r2SCAN meta-GGA predicts that Pb incorporated on the Zn sublattice (Pb_Zn) in zinc oxide (charge +2, atom: Zn with 4 O at 1.93 to 2.07 Å, 3.3 Å from the defect) has a ground-state partial charge on zinc from Bader analysis of 1.28 e and a change in Zn Bader charge relative to the perfect crystal of 0.01 e.
r2SCAN meta-GGA predicts that a Zn-on-In antisite (Zn_In) in IGZO [P2/m] (row-ordered Ga/Zn, charge state -1, at the In site coordinated by 6 O (2.15–2.21 Å)) has a Bader atomic charge at a single Zn site (distance to defect centre: 3.5 Å) of 1.32 e.